First-principles data

Calculations on gaseous AlF2 (name: aluminium difluoride) with ωB97M-V//ωB97X-D3(BJ) (remark: not checked against measurements) yield a vertical IE of 9.45 eV, a vertical electron affinity (VEA) of 1.80 eV, an EA_ad of 2.08 eV and a VDE of the anion of 2.37 eV.

With PBE0-D3(BJ)//ωB97X-D3(BJ), we obtain for gaseous GaMe2(hfac) (name: (hexafluoroacetylacetonato)dimethylgallium) (remark: not checked against measurements) a vertical IE of 9.29 eV, an adiabatic ionisation potential (AIP) of 8.86 eV, a vertical electron affinity (VEA) of 1.42 eV, an EA_ad of 1.99 eV and a VDE of the anion of 2.51 eV.

Calculations on gaseous SiF4(NMe3) (name: tetrafluoro(trimethylamine)silicon) with ωB97M-V//ωB97X-D3(BJ) (remark: not checked against measurements) yield a vertical IE of 11.17 eV and an AIE (cation is a loosely bound fragment complex) of 8.11 eV.

With ωB97M-V//ωB97X-D3(BJ), we obtain for gaseous VOCl (name: chlorooxovanadium) (remark: not checked against measurements) a vertical IE of 9.50 eV, an adiabatic ionisation potential (AIP) of 8.91 eV, a vertical electron affinity (VEA) of 1.55 eV, an EA_ad of 1.70 eV and a VDE of the anion of 1.82 eV.

Calculations on gaseous ZrCl4(OH2) (name: aquatetrachlorozirconium) with r2SCAN-D4//ωB97X-D3(BJ) (remark: not checked against measurements) yield a vertical IE of 10.56 eV, an adiabatic ionisation potential (AIP) of 9.95 eV, a vertical electron affinity (VEA) of 0.76 eV, an EA_ad of 1.34 eV and a VDE of the anion of 1.87 eV.

Calculations on gaseous IrH(CO)2 (name: dicarbonylhydridoiridium) with PBE0-D3(BJ)//ωB97X-D3(BJ) (remark: not checked against measurements) yield a vertical IE of 8.54 eV, an adiabatic ionisation potential (AIP) of 8.18 eV, a vertical electron affinity (VEA) of 1.34 eV, an EA_ad of 1.71 eV and a VDE of the anion of 2.18 eV.

With ωB97M-V//ωB97X-D3(BJ), we obtain for gaseous ZnEt(NCO) (name: ethyl(isocyanato)zinc) (remark: not checked against measurements) a vertical IE of 10.48 eV, an adiabatic ionisation potential (AIP) of 9.64 eV, an EA_ad of 0.26 eV and a VDE of the anion of 1.32 eV.

Calculations on gaseous FeH2 (name: iron dihydride) with r2SCAN-D4//ωB97X-D3(BJ) (remark: not checked against measurements) yield a vertical IE of 9.69 eV, an adiabatic ionization potential with rearrangement of the cation of 7.80 eV, a vertical electron affinity (VEA) of 1.27 eV, an EA_ad of 1.26 eV and a VDE of the anion of 1.28 eV.

With B2GP-PLYP-D3(BJ)//ωB97X-D3(BJ), we obtain for gaseous TaMe (name: methyltantalum) (remark: not checked against measurements) a vertical IE of 6.89 eV, an adiabatic ionisation potential (AIP) of 6.88 eV, a vertical electron affinity (VEA) of 0.36 eV, an EA_ad of 0.44 eV and a VDE of the anion of 0.51 eV.

With B2GP-PLYP-D3(BJ)//ωB97X-D3(BJ), we obtain for gaseous SiBr2 (name: dibromosilylene) a vertical IE of 9.55 eV and an adiabatic ionisation potential (AIP) of 9.14 eV.

Calculations on gaseous TeF6 (name: tellurium hexafluoride) with r2SCAN-D4//ωB97X-D3(BJ) (remark: not checked against measurements) yield a vertical IE of 14.38 eV, an adiabatic ionisation potential (AIP) of 14.44 eV, a vertical electron affinity (VEA) of 1.60 eV and a VDE of the anion of 4.06 eV.

With B2GP-PLYP-D3(BJ)//ωB97X-D3(BJ), we obtain for gaseous Ge(vinyl) (name: vinylgermanium) (remark: not checked against measurements) a vertical IE of 6.93 eV, an adiabatic ionisation potential (AIP) of 6.80 eV, a vertical electron affinity (VEA) of 0.84 eV, an EA_ad of 0.99 eV and a VDE of the anion of 0.98 eV.